Computed values

When Y6MnSi2S14 (P3) is calculated with r²SCAN, the rms displacement along one axis at 0 K (Y) is 0.041 Å, the rms displacement along one axis at 0 K (Mn) is 0.049 Å, the rms displacement along one axis at 0 K (Si) is 0.047 Å and the rms displacement along one axis at 0 K (S) is 0.051 Å.
When GaHf3C (Cmcm) is calculated with r²SCAN, the rms displacement along one axis at 0 K (Hf) is 0.029 Å, the rms displacement along one axis at 0 K (Ga) is 0.040 Å and the rms displacement along one axis at 0 K (C) is 0.052 Å.
When Mn2Na14O9 (P-3) is calculated with r2SCAN+U, the rms displacement along one axis at 0 K (Na) is 0.063 Å, the rms displacement along one axis at 0 K (Mn) is 0.044 Å and the rms displacement along one axis at 0 K (O) is 0.061 Å.
We ran r2SCAN+rVV10 on W2Se3S (P-6m2) and found that its rms displacement along one axis at 0 K (W) is 0.027 Å, its rms displacement along one axis at 0 K (Se) is 0.035 Å and its rms displacement along one axis at 0 K (S) is 0.044 Å.
We ran r2SCAN+U on orthorhombic dysprosium chromite and found that its rms displacement along one axis at 0 K (Dy) is 0.030 Å, its rms displacement along one axis at 0 K (Cr) is 0.034 Å and its rms displacement along one axis at 0 K (O) is 0.052 Å.
We ran r²SCAN on double perovskite MoCaSr2O6 and found that its rms displacement along one axis at 0 K (Sr) is 0.043 Å, its rms displacement along one axis at 0 K (Ca) is 0.044 Å, its rms displacement along one axis at 0 K (Mo) is 0.032 Å and its rms displacement along one axis at 0 K (O) is 0.061 Å.
We ran r2SCAN+rVV10 on InBiS2 (R-3m) and found that its rms displacement along one axis at 0 K (Bi) is 0.038 Å, its rms displacement along one axis at 0 K (In) is 0.051 Å and its rms displacement along one axis at 0 K (S) is 0.059 Å.
When ZrSi2O6 (C2/c) is calculated with r²SCAN, the rms displacement along one axis at 0 K (Zr) is 0.033 Å, the rms displacement along one axis at 0 K (Si) is 0.041 Å and the rms displacement along one axis at 0 K (O) is 0.057 Å.